{"formula": "Ba2SrCaP2O", "sg": "Immm, #71", "xc": "SevenNet-0 (machine-learned potential)", "v_t (polycrystal) [km/s]": 2.270, "Θ_D (elastic) [K]": 250.7}